Relaxed structures from a DFT study of the ligand transfer F* + GaCl3 → Cl* + GaFCl2, which hands Cl to a top Mg atom (originally bonded to 5 F) on MgF2(110)

They can include metastable forms and reference structures, such as a clean host or a free molecule. Learned potentials proposed many of the starting structures, and made any amorphous part.

A slab (Cl3F96GaMg48), relaxed in r2SCAN+rVV10 with the first 40 atoms held:
148
Lattice="13.0206 0 0 6.5103 12.1487 0 0 0 25" pbc="T T F"
F 0.002 -0.001 6
F 6.512 -0.001 6
F 6.512 3.036 6
F 13.023 3.036 6
F 6.512 6.074 6
F 13.022 6.073 6
F 6.512 9.111 6
F 13.022 9.111 6
Mg 6.51 1.518 7.135
Mg 13.02 1.518 7.135
Mg 6.51 4.555 7.135
Mg 13.02 4.555 7.135
Mg 6.51 7.592 7.135
Mg 13.02 7.592 7.135
Mg 6.51 10.629 7.135
Mg 13.02 10.629 7.135
F 2.028 1.517 7.167
F 4.482 1.518 7.162
F 8.538 1.517 7.167
F 10.992 1.518 7.162
F 4.481 4.555 7.162
F 8.538 4.554 7.167
F 10.992 4.554 7.162
F 15.048 4.555 7.167
F 4.481 7.592 7.162
F 8.538 7.591 7.167
F 10.992 7.591 7.162
F 15.048 7.592 7.167
F 8.538 10.629 7.167
F 10.992 10.629 7.162
F 15.048 10.629 7.167
F 17.503 10.629 7.162
Mg 3.255 -0.001 7.346
Mg 9.765 -0.001 7.346
Mg 3.255 3.036 7.346
Mg 9.765 3.036 7.346
Mg 3.255 6.074 7.346
Mg 9.765 6.073 7.346
Mg 9.765 9.11 7.346
Mg 16.275 9.111 7.346
F 6.502 0.003 8.548
F 6.504 3.046 8.536
F 13.013 3.036 8.55
F 6.504 6.063 8.535
F 6.502 9.107 8.547
F 13.012 9.112 8.549
F 19.523 12.147 8.549
F 13.013 6.073 8.55
F 3.271 0.008 9.259
F 9.765 3.04 9.259
F 3.286 3.05 9.276
F 3.286 6.06 9.276
F 9.765 6.069 9.259
F 9.782 9.111 9.257
F 16.291 9.102 9.26
F 16.292 12.147 9.257
Mg 0.009 0.001 10.534
F 1.301 1.517 10.518
F 5.224 1.512 10.546
F 7.819 1.511 10.487
Mg 9.775 1.515 10.528
F 11.725 1.517 10.539
Mg 6.519 3.015 10.482
Mg 13.031 3.037 10.536
F 7.807 4.554 10.543
Mg 9.774 4.555 10.532
F 11.723 4.555 10.538
F 14.322 4.555 10.53
Mg 6.519 6.094 10.48
Mg 13.03 6.073 10.536
F 5.224 7.598 10.546
F 7.819 7.598 10.487
Mg 9.774 7.595 10.528
F 11.725 7.593 10.539
F 14.322 7.592 10.519
Mg 6.519 9.121 10.53
Mg 13.03 9.108 10.534
F 7.814 10.63 10.503
Mg 9.769 10.628 10.527
F 11.727 10.626 10.55
F 14.324 10.629 10.504
Mg 16.279 10.631 10.527
F 18.237 10.632 10.548
Mg 13.029 12.138 10.531
Mg 3.258 1.525 10.56
Mg 3.259 4.555 10.604
F 5.243 4.555 10.606
Mg 16.279 7.585 10.56
F 9.738 0.009 11.815
F 3.24 3.018 11.847
F 9.755 3.033 11.808
F 9.755 6.077 11.808
F 16.26 6.092 11.848
F 9.738 9.101 11.814
F 16.257 9.136 11.797
F 9.746 12.123 11.797
F 6.625 2.957 12.475
F 13.015 3.027 12.512
F 6.625 6.15 12.473
F 13.015 6.082 12.512
F 6.591 9.117 12.516
F 13.044 9.124 12.516
F 6.533 12.132 12.516
F 13.101 12.145 12.518
Mg 6.586 4.554 13.566
Mg 9.763 0.003 13.731
F 4.546 1.486 13.719
Mg 9.826 3.034 13.718
F 4.573 4.556 13.679
Mg 9.826 6.075 13.718
F 4.547 7.626 13.714
Mg 9.763 9.107 13.731
Mg 16.294 9.116 13.709
Mg 9.784 12.144 13.71
Mg 3.263 3.023 13.827
F 15.064 4.556 13.844
Mg 3.265 6.089 13.83
F 2.039 1.477 13.885
Mg 6.509 1.51 13.912
F 11.003 1.499 13.877
Mg 13.046 1.506 13.931
F 8.555 4.555 13.862
F 11.016 4.555 13.901
Mg 13.068 4.554 13.934
Mg 6.51 7.6 13.905
F 11.003 7.61 13.878
Mg 13.047 7.602 13.932
F 15.06 7.634 13.888
Mg 6.522 10.624 13.944
F 8.55 10.619 13.943
F 11.007 10.625 13.876
Mg 13.032 10.633 13.944
F 15.06 10.639 13.94
F 17.517 10.634 13.88
F 8.536 1.57 13.991
F 8.536 7.54 13.986
F 6.386 3.266 15.034
F 6.391 5.845 15.034
F 6.497 0.031 15.071
F 13.009 3.027 15.053
F 13.01 6.081 15.054
F 6.5 9.074 15.07
F 13.004 9.119 15.072
F 19.514 12.139 15.072
Cl 3.75 2.931 16.282
Ga 5.324 4.554 16.273
Cl 3.77 6.196 16.287
Cl 6.62 4.528 17.945

A slab (Cl3F96GaMg48), relaxed in r2SCAN+rVV10 with the first 40 atoms held:
148
Lattice="13.0206 0 0 6.5103 12.1487 0 0 0 25" pbc="T T F"
F 0.002 -0.001 6
F 6.512 -0.001 6
F 6.512 3.036 6
F 13.023 3.036 6
F 6.512 6.074 6
F 13.022 6.073 6
F 6.512 9.111 6
F 13.022 9.111 6
Mg 6.51 1.518 7.135
Mg 13.02 1.518 7.135
Mg 6.51 4.555 7.135
Mg 13.02 4.555 7.135
Mg 6.51 7.592 7.135
Mg 13.02 7.592 7.135
Mg 6.51 10.629 7.135
Mg 13.02 10.629 7.135
F 2.028 1.517 7.167
F 4.482 1.518 7.162
F 8.538 1.517 7.167
F 10.992 1.518 7.162
F 4.481 4.555 7.162
F 8.538 4.554 7.167
F 10.992 4.554 7.162
F 15.048 4.555 7.167
F 4.481 7.592 7.162
F 8.538 7.591 7.167
F 10.992 7.591 7.162
F 15.048 7.592 7.167
F 8.538 10.629 7.167
F 10.992 10.629 7.162
F 15.048 10.629 7.167
F 17.503 10.629 7.162
Mg 3.255 -0.001 7.346
Mg 9.765 -0.001 7.346
Mg 3.255 3.036 7.346
Mg 9.765 3.036 7.346
Mg 3.255 6.074 7.346
Mg 9.765 6.073 7.346
Mg 9.765 9.11 7.346
Mg 16.275 9.111 7.346
F 0.005 0.003 8.548
F 13.023 3.046 8.536
F 13.022 6.063 8.535
F 6.515 9.112 8.549
F 13.025 9.107 8.547
F 13.024 12.147 8.549
F 6.513 3.037 8.55
F 6.513 6.073 8.55
F 3.242 0.008 9.259
F 9.769 3.04 9.259
F 3.227 3.05 9.276
F 9.769 6.069 9.259
F 16.247 6.06 9.276
F 9.752 9.111 9.257
F 16.263 9.102 9.26
F 16.262 12.147 9.257
Mg 6.502 0.001 10.534
F 1.287 1.512 10.544
F 5.21 1.517 10.521
F 7.807 1.517 10.537
Mg 9.757 1.515 10.528
F 11.713 1.512 10.489
Mg 6.501 3.037 10.535
Mg 13.012 3.015 10.482
F 5.21 4.555 10.532
F 7.809 4.555 10.535
Mg 9.757 4.555 10.532
F 11.724 4.555 10.545
Mg 6.501 6.073 10.536
Mg 13.012 6.095 10.48
F 5.21 7.592 10.521
F 7.807 7.593 10.537
Mg 9.757 7.595 10.528
F 11.713 7.599 10.489
F 14.307 7.598 10.544
Mg 6.501 9.108 10.535
Mg 13.012 9.121 10.53
F 7.805 10.627 10.547
Mg 9.763 10.628 10.527
F 11.718 10.63 10.505
F 14.315 10.632 10.545
Mg 16.273 10.631 10.527
F 18.228 10.629 10.507
Mg 19.523 12.138 10.531
Mg 3.253 1.525 10.56
Mg 3.252 4.555 10.604
F 14.289 4.555 10.604
Mg 16.273 7.585 10.56
F 9.792 0.009 11.815
F 3.27 3.018 11.847
F 9.775 3.032 11.808
F 3.269 6.092 11.848
F 9.775 6.077 11.808
F 9.792 9.101 11.814
F 16.294 9.136 11.797
F 9.783 12.123 11.797
F 6.52 3.027 12.511
F 12.909 2.958 12.476
F 6.519 6.082 12.512
F 12.909 6.151 12.473
F 6.49 9.124 12.516
F 12.944 9.117 12.516
F 13.001 12.132 12.516
F 19.452 12.144 12.518
Mg 12.947 4.556 13.566
Mg 9.77 0.002 13.732
F 1.966 1.485 13.719
Mg 9.705 3.034 13.718
F 14.96 4.556 13.681
Mg 9.707 6.075 13.719
F 14.986 7.626 13.717
Mg 9.768 9.107 13.73
Mg 16.259 9.115 13.709
Mg 9.749 12.143 13.709
Mg 3.25 3.022 13.827
F 4.469 4.556 13.843
Mg 16.267 6.089 13.831
F 4.474 1.476 13.882
Mg 6.486 1.506 13.93
F 8.53 1.499 13.879
Mg 13.023 1.51 13.913
Mg 6.465 4.554 13.934
F 8.517 4.555 13.903
F 10.978 4.554 13.861
F 4.472 7.633 13.888
Mg 6.485 7.602 13.933
F 8.529 7.61 13.88
Mg 13.023 7.601 13.904
Mg 6.5 10.633 13.945
F 8.525 10.625 13.878
F 10.982 10.618 13.94
Mg 13.01 10.624 13.944
F 15.036 10.633 13.881
F 17.493 10.639 13.94
F 10.997 1.571 13.99
F 10.996 7.541 13.983
F 13.148 3.265 15.034
F 13.14 5.845 15.033
F 13.035 0.031 15.071
F 6.522 3.027 15.053
F 6.52 6.08 15.054
F 6.527 9.119 15.072
F 13.031 9.075 15.07
F 13.037 12.139 15.072
Cl 2.764 2.927 16.282
Ga 14.208 4.548 16.272
Cl 15.76 6.191 16.288
Cl 12.907 4.515 17.94

A slab (Cl3F96GaMg48), relaxed in r2SCAN+rVV10 with the first 40 atoms held:
148
Lattice="13.0206 0 0 6.5103 12.1487 0 0 0 25" pbc="T T F"
F 0.002 -0.001 6
F 6.512 -0.001 6
F 6.512 3.036 6
F 13.023 3.036 6
F 6.512 6.074 6
F 13.022 6.073 6
F 6.512 9.111 6
F 13.022 9.111 6
Mg 6.51 1.518 7.135
Mg 13.02 1.518 7.135
Mg 6.51 4.555 7.135
Mg 13.02 4.555 7.135
Mg 6.51 7.592 7.135
Mg 13.02 7.592 7.135
Mg 6.51 10.629 7.135
Mg 13.02 10.629 7.135
F 2.028 1.517 7.167
F 4.482 1.518 7.162
F 8.538 1.517 7.167
F 10.992 1.518 7.162
F 4.481 4.555 7.162
F 8.538 4.554 7.167
F 10.992 4.554 7.162
F 15.048 4.555 7.167
F 4.481 7.592 7.162
F 8.538 7.591 7.167
F 10.992 7.591 7.162
F 15.048 7.592 7.167
F 8.538 10.629 7.167
F 10.992 10.629 7.162
F 15.048 10.629 7.167
F 17.503 10.629 7.162
Mg 3.255 -0.001 7.346
Mg 9.765 -0.001 7.346
Mg 3.255 3.036 7.346
Mg 9.765 3.036 7.346
Mg 3.255 6.074 7.346
Mg 9.765 6.073 7.346
Mg 9.765 9.11 7.346
Mg 16.275 9.111 7.346
F 6.509 -0.001 8.549
F 13.02 0.005 8.543
F 6.509 3.036 8.55
F 6.509 6.073 8.548
F 13.019 6.067 8.544
F 6.511 9.112 8.546
F 13.022 9.111 8.548
F 13.021 3.037 8.552
F 3.247 0.011 9.263
F 9.771 0 9.26
F 3.243 3.037 9.273
F 9.772 3.037 9.259
F 9.771 6.072 9.261
F 16.266 6.058 9.261
F 9.763 9.11 9.258
F 16.273 9.114 9.256
Mg 6.507 0.001 10.533
F 5.212 1.518 10.535
F 7.812 1.517 10.527
Mg 9.764 1.517 10.532
F 11.724 1.521 10.538
Mg 6.509 3.036 10.532
Mg 13.018 3.036 10.529
F 11.723 4.549 10.539
F 5.212 4.553 10.537
F 7.812 4.556 10.527
Mg 9.763 4.556 10.532
Mg 6.507 6.072 10.53
Mg 13.016 6.083 10.51
F 5.212 7.593 10.519
F 7.811 7.589 10.528
Mg 9.765 7.592 10.537
F 11.719 7.599 10.514
F 14.315 7.596 10.523
Mg 16.275 7.592 10.522
Mg 6.511 9.105 10.527
Mg 13.02 9.117 10.53
F 7.807 10.625 10.522
Mg 9.765 10.63 10.529
F 11.721 10.631 10.525
F 14.321 10.634 10.532
Mg 16.276 10.631 10.537
F 18.231 10.624 10.517
Mg 6.509 12.139 10.507
F 1.288 1.522 10.56
Mg 3.255 1.526 10.566
Mg 3.254 4.545 10.573
F 14.307 4.551 10.567
F 9.781 0.006 11.816
F 9.771 3.037 11.809
F 9.783 6.068 11.817
F 16.276 6.098 11.797
F 9.766 9.11 11.809
F 16.275 9.111 11.802
F 9.759 12.131 11.808
F 3.255 3.027 11.854
F 6.54 3.033 12.508
F 6.524 6.082 12.507
F 12.966 6.101 12.483
F 6.509 9.104 12.509
F 13.015 9.116 12.513
F 13.026 12.143 12.512
F 19.504 12.124 12.479
F 12.966 3.03 12.565
Mg 3.254 0 13.723
Mg 9.724 3.037 13.717
Mg 9.771 6.074 13.733
Mg 16.27 6.073 13.711
Mg 9.761 9.113 13.725
Mg 16.269 9.107 13.717
Mg 16.284 12.147 13.732
F 1.988 1.498 13.84
Mg 13.017 1.463 13.831
Mg 3.259 3.045 13.835
F 4.49 4.586 13.821
Mg 13.017 4.602 13.826
F 14.999 4.578 13.751
F 4.483 1.496 13.863
Mg 6.496 1.515 13.928
F 8.54 1.505 13.901
F 11.003 1.555 13.932
F 11.006 4.521 13.941
Mg 6.498 4.558 13.919
F 8.54 4.567 13.896
F 4.477 7.594 13.899
Mg 6.507 7.582 13.932
F 8.54 7.59 13.897
F 10.993 7.592 13.917
Mg 13.018 7.611 13.928
F 15.038 7.592 13.884
Mg 6.505 10.602 13.92
F 8.528 10.632 13.897
F 10.988 10.625 13.905
Mg 13.019 10.636 13.935
F 15.05 10.631 13.897
F 17.502 10.622 13.891
F 12.972 0.004 15.009
F 6.509 3.04 15.049
F 13.036 6.053 15.018
F 6.517 0.002 15.066
F 6.515 6.067 15.062
F 6.512 9.101 15.064
F 13.026 9.117 15.068
F 13.158 3.027 15.165
Cl 3.082 3.286 16.34
Ga 13.974 3.036 16.94
Cl 0.652 1.122 17.782
Cl 13.133 4.724 17.89

A slab (Cl3F96GaMg48), relaxed in r2SCAN+rVV10 with the first 40 atoms held:
148
Lattice="13.0206 0 0 6.5103 12.1487 0 0 0 25" pbc="T T F"
F 0.002 -0.001 6
F 6.512 -0.001 6
F 6.512 3.036 6
F 13.023 3.036 6
F 6.512 6.074 6
F 13.022 6.073 6
F 6.512 9.111 6
F 13.022 9.111 6
Mg 6.51 1.518 7.135
Mg 13.02 1.518 7.135
Mg 6.51 4.555 7.135
Mg 13.02 4.555 7.135
Mg 6.51 7.592 7.135
Mg 13.02 7.592 7.135
Mg 6.51 10.629 7.135
Mg 13.02 10.629 7.135
F 2.028 1.517 7.167
F 4.482 1.518 7.162
F 8.538 1.517 7.167
F 10.992 1.518 7.162
F 4.481 4.555 7.162
F 8.538 4.554 7.167
F 10.992 4.554 7.162
F 15.048 4.555 7.167
F 4.481 7.592 7.162
F 8.538 7.591 7.167
F 10.992 7.591 7.162
F 15.048 7.592 7.167
F 8.538 10.629 7.167
F 10.992 10.629 7.162
F 15.048 10.629 7.167
F 17.503 10.629 7.162
Mg 3.255 -0.001 7.346
Mg 9.765 -0.001 7.346
Mg 3.255 3.036 7.346
Mg 9.765 3.036 7.346
Mg 3.255 6.074 7.346
Mg 9.765 6.073 7.346
Mg 9.765 9.11 7.346
Mg 16.275 9.111 7.346
F 6.517 3.034 8.547
F 6.514 6.074 8.547
F 13.021 6.079 8.539
F 6.515 9.112 8.547
F 13.022 9.1 8.53
F 13.025 12.146 8.544
F 0.004 0.005 8.55
F 13.026 3.04 8.564
F 3.231 0.004 9.257
F 3.232 3.042 9.26
F 9.761 3.035 9.26
F 9.777 6.073 9.259
F 16.239 6.087 9.274
F 9.767 9.106 9.257
F 16.245 9.097 9.276
F 16.272 12.144 9.261
Mg 6.5 0.013 10.525
Mg 3.252 1.516 10.533
F 5.206 1.521 10.499
F 7.807 1.52 10.541
Mg 9.764 1.519 10.533
F 11.723 1.524 10.537
Mg 6.504 3.038 10.532
F 5.211 4.549 10.51
Mg 9.758 4.55 10.532
F 11.716 4.542 10.516
F 7.808 4.553 10.532
Mg 6.499 6.072 10.531
Mg 13.011 6.055 10.483
F 5.209 7.592 10.524
F 7.808 7.589 10.528
Mg 9.756 7.591 10.528
F 11.724 7.594 10.54
Mg 6.5 9.107 10.53
Mg 13.012 9.137 10.469
F 7.806 10.628 10.533
Mg 9.757 10.632 10.525
F 11.711 10.641 10.472
F 14.306 10.641 10.534
F 18.229 10.626 10.512
Mg 19.52 12.141 10.531
F 1.289 1.516 10.577
Mg 13.015 3.027 10.564
F 14.304 4.548 10.571
Mg 3.255 4.559 10.555
F 14.286 7.593 10.6
Mg 16.271 7.597 10.61
Mg 16.272 10.621 10.56
F 9.783 0.02 11.799
F 3.274 3.012 11.799
F 9.788 3.045 11.82
F 3.292 6.049 11.831
F 9.772 6.073 11.804
F 9.777 9.113 11.803
F 9.8 12.134 11.811
F 16.284 9.139 11.851
F 6.429 0.017 12.51
F 6.496 3.02 12.514
F 12.89 6.011 12.479
F 6.519 6.056 12.505
F 6.518 9.108 12.504
F 12.895 9.213 12.451
F 19.494 12.134 12.51
F 12.952 3.037 12.613
Mg 12.938 7.626 13.543
F 14.941 7.559 13.588
Mg 3.224 3.033 13.716
Mg 9.779 3.039 13.74
F 14.988 4.543 13.706
Mg 9.701 6.073 13.712
Mg 9.699 9.112 13.713
F 14.98 10.68 13.736
Mg 9.77 12.139 13.727
Mg 16.262 12.145 13.711
F 2.003 1.499 13.836
Mg 3.266 6.064 13.803
F 4.469 7.603 13.816
F 4.462 1.511 13.945
Mg 6.499 1.519 13.945
F 8.534 1.522 13.891
F 10.994 1.516 13.913
Mg 13.011 1.457 13.933
F 4.474 4.505 13.874
Mg 6.486 4.537 13.929
F 8.534 4.533 13.884
Mg 13.032 4.615 13.926
Mg 6.459 7.578 13.924
F 8.513 7.589 13.889
F 10.976 7.596 13.864
Mg 16.232 9.114 13.852
Mg 6.474 10.599 13.923
F 8.524 10.643 13.861
F 17.478 10.648 13.917
Mg 13.018 10.658 13.895
F 11.003 4.623 13.96
F 10.991 10.576 13.981
F 6.516 6.058 15.047
F 13.166 8.933 14.99
F 6.528 3.029 15.074
F 13.182 6.384 15.053
F 6.537 9.091 15.054
F 6.53 12.102 15.064
F 13.015 12.123 15.069
Cl 13.067 3.099 15.722
F 15.624 8.935 15.706
Ga 14.329 7.682 16.154
Cl 15.878 6.066 16.259
Cl 13.291 7.979 17.965
